{"formula": "a regular Si-Si bond with added 2 H near the interface of Si4O5N2 on Si(001)", "case": "0.1 Å into the amorphous Si4O5N2 from interface 2", "xc": "HISS", "remark": "one site in one model; one charge is only metastable; the passivant doesn't stay bonded at the defect; the defect moves or rebonds away from this site; includes a wider rearrangement of the stack; the same calculation in HSE06 missed its lab check", "thermodynamic transition level ε(+1/0) relative to the Si valence band maximum [eV]": -0.70}
{"formula": "Si dangling bond (backed by two O and one Si) with added S near the interface of SiO2 on Si(110)", "case": "a-SiO2 side of interface 1, d = 1.4 Å", "xc": "TASK", "remark": "one site in one model; one charge is only metastable; a lower structure may be missing; the passivant also bonds to other atoms; the same calculation in HSE06 missed its lab check", "thermodynamic transition level ε(+1/-1) relative to the Si valence band maximum [eV]": -0.15, "thermodynamic transition level ε(0/-1) relative to the Si valence band maximum [eV]": -0.38}